| crystal | space group | case | functional | remark | result |
|---|---|---|---|---|---|
| Ge$_3$In$_2$S$_6$ | #160 | - | DFT-LDA | doubtful: it relaxed to a cell whose proportions differ from the given one's by over 8% | atomic volume 20.0 Å^3/atom |
| Li$_2$SnBr$_6$ | #148 | at 4 GPa | rVV10 | - | computed minimum direct band gap 1.555 eV |
| In$_2$GaAlSb$_3$As | #1 | - | PBEsol0 | - | computed bandgap energy 1.56 eV |
| VSi | Pnma | - | PET-OMAD-S (machine-learned potential) | - | frequency of the lowest Γ-point optical mode (negative values denote imaginary frequencies) 208.3 cm^-1 |